First-principles data

Formula & System & Method & Remark & Free-surface segregation energy from a substitutional site in bulk CuAl2 (negative if bound) (solute on the CuAl2 fracture surface) [eV] \\
\hline
Ru substituting for Al at the coincidence interface of Al-terminated θ-CuAl2(001) with two sheets of graphene & interfacial area of 1.08 nm² per solute, 3:20 surface-cell matching, rotated 15°, strains of 3.5% and -0.4% applied to the graphene & r²SCAN+rVV10 & not checked against measurements; an idealized interface, with no sites tried inside the graphene & -0.22 \\
substitutional Mg_Cu at the coincidence boundary between θ-CuAl$_{2}$ (001) with Al termination and TiN (001) & one impurity atom per 0.72 nm², near-coincidence match of 1:4 surface cells, in-plane rotation 0°, misfit accommodated by straining TiN 0.3% and 0.3% & r2SCAN & not checked against measurements; an idealized interface, with no sites tried inside the TiN & -0.28 \\
Mn substituting for Cu at the coincidence interface of Al-terminated θ-CuAl$_{2}$(001) with N-terminated WC-type TaN(0001) & one impurity atom per 1.08 nm², near-coincidence match of 3:15 surface cells, in-plane rotation 15°, misfit accommodated by straining TaN 0.1% and -3.7% & r2SCAN & not checked against measurements; an idealized interface, with no sites tried inside the TaN; the fracture surfaces are metastable; the conductor would break within itself first & -0.62 \\